First-principles data

rev-vdW-DF2 predicts that the reaction TaCp2* → Ta(Cp)* + (Cp)* on Si-terminated TaSi2(10-12) (remark: the surface itself rearranges; the barrier may be far too high, as the path may not begin at the reactant's lowest pose) has a transition-state Ta–C bond length for the bond being broken of 2.75 Å, a transition-state imaginary-mode wavenumber with immobile slab atoms, sign dropped of 167 1/cm, a net adsorbate charge at the transition state from Bader analysis of -0.05 e and a ZPE correction to the forward barrier of -0.03 eV.